Computed values

We ran kinetic Monte Carlo on BEEF-vdW (Quantum ESPRESSO) on the O adlayer formed by exposing a monolayer of Pt on Ru(0001) to 1 langmuir of O2 at 350 K and found that its oxygen coverage is 0.00 ML.

When the O adlayer formed by exposing a monolayer of Pt on Ir(111) to 1000 langmuir of O2 at 250 K is calculated with kinetic Monte Carlo on the mean of r2SCAN and BEEF-vdW, the oxygen coverage is 0.00 ML.

We ran kinetic Monte Carlo on PET-MAD (a learned potential) on the O adlayer formed by exposing a monolayer of Rh on Pt(111) to 1000 langmuir of O2 at 250 K and found that its oxygen coverage is 0.88 ML.

We ran kinetic Monte Carlo on BEEF-vdW (VASP) on oxygen on Ti(0001), after 10 L of O2 at 450 K and found that its oxygen coverage is 0.69 ML.